Calculated properties

| Formula | Symmetry | System | Functional | Remark | Surface energy per unit area [J m⁻²] |
|---|---|---|---|---|---|
| NiRh2Te2 | Ibam | (010) surface, no spin | r2SCAN meta-GGA | - | 0.52 |
| O7Si2Ti2 | C2/m | (20-1) facet | r2SCAN meta-GGA | - | 1.10 |
| Ag2CuGeSe4 | I-42m | (110) facet | r2SCAN+rVV10 | - | 0.46 |
| Ag2SiTe4Zn | I-4 | (110) facet | r2SCAN+rVV10 | - | 0.56 |
| C2N3Ti8 | C2/m | (221) facet | r2SCAN meta-GGA | - | 1.93 |
| BSi2Ti6 | P-62m | (21-30) facet | DFT (PBEsol) | - | 2.58 |
| Mg3Al9O15N | Pm | (001) surface | r2SCAN meta-GGA | may be polar | 1.82 |
| As4GeRh10 | R-3m | (11-20) facet | r2SCAN meta-GGA | - | 1.67 |